DFT results

* orthorhombic Lu₂Cu₂O₅ (110) surface (space group Pna2₁): DFT (r2SCAN) E_surf 1.20 J m-2
* Mg2Ni3Si (space group R-3m), (11-23) surface, no spin: DFT (r2SCAN) E_surf 1.87 J m-2
* triclinic CdSnGeAsP (001) surface (space group P1), another cut: r²SCAN+rVV10 E_surf 0.98 J m-2
* monoclinic Li₂Sn₂Se₃ (110) surface (space group C2/m): r²SCAN+rVV10 E_surf 0.35 J m-2
* InAl3As4 (space group P-43m), (310) surface: DFT (r2SCAN) E_surf 0.98 J m-2
* hexagonal Ta₅Ge₃B (112̄0) surface (space group P6₃/mcm): r²SCAN+rVV10 E_surf 2.35 J m-2
* Ruddlesden-Popper Ca₃Ti₂O₇ (100) surface: DFT (r2SCAN) E_surf 0.92 J m-2
* hexagonal InZr₃N₂ (202̄3) surface (space group P6₃/mmc): DFT (r2SCAN) E_surf 1.69 J m-2